{"compound": "trigonal SnHgS2 (tin mercury sulfide)", "space_group": "P-3m1, #164", "method": "GLLB-SC", "computed direct gap Eg,dir [eV]": 1.282}
{"compound": "monoclinic La6Cu3Zn10In2Ga9", "space_group": "P2, #3", "system": "pair in the close arrangement", "method": "r2SCAN meta-GGA", "remark": "doubtful", "pair binding energy (negative = bound) [eV]": 0.106}
{"compound": "SrCaAg4Ge2S8", "space_group": "P222", "method": "HSE06 hybrid DFT", "atomic volume [A^3/atom]": 22.4}
{"compound": "V7Sn", "space_group": "I4/mmm", "system": "(100) surface, 4.3 Å film", "method": "r2SCAN meta-GGA", "E_surf [J m-2]": 2.21}